With DFT-PBEsol, we obtain for Pt4S3Se3Te2 (Pm, no. 6) a mean density of states in a window of roughly ±0.4 eV centred on EF of 0.422 states/eV per atom. With DFT-PBEsol, we obtain for Cd3MnO4 (Pm-3m, no. 221) ([001] axis strained uniaxially by -4.5%) a mean density of states in a window of roughly ±0.4 eV centred on EF of 0.067 states/eV per atom, a largest local spin magnetic moment μ_spin of 4.380 μ_B, a strain energy Es of 12.12 meV/atom and a uniaxial normal stress (compression negative) of -7.251 GPa. Calculations on Pt6Si5 (P21/m, no. 11) ([010] axis strained uniaxially by -1%) with DFT (LDA) yield a mean density of states in a window of roughly ±0.4 eV centred on EF of 0.168 states/eV per atom. With DFT-PBEsol, we obtain for ordered In0.75Ga0.25N (P2/m, no. 10) a mean density of states in a window of roughly ±0.4 eV centred on EF of 0.048 states/eV per atom. With DFT-r2SCAN, we obtain for NbSn2 (Fddd) (+1% uniaxial strain along [010], other dimensions held) a mean density of states in a window of roughly ±0.4 eV centred on EF of 0.475 states/eV per atom. Calculations on V3ReS6Se2 (P3m1, no. 156) with PBE+D3(BJ) yield a mean density of states in a window of roughly ±0.4 eV centred on EF of 0.613 states/eV per atom, a spin polarisation near the Fermi level of -7.91 % and a largest local spin magnetic moment μ_spin of 0.734 μ_B. With DFT-PBE, we obtain for In2AlP3 (P-3m1, no. 164) (P-3m1 ordered phase, 33% dissimilar pairs) a mean density of states in a window of roughly ±0.4 eV centred on EF of 0.410 states/eV per atom. Calculations on Fe8Co7Ni (P4/mmm) (+1% biaxial strain in the (001) plane, other dimensions held) with WC yield a mean density of states in a window of roughly ±0.4 eV centred on EF of 0.802 states/eV per atom, a spin polarisation near the Fermi level of -59.51 % and a largest local spin magnetic moment μ_spin of 2.863 μ_B.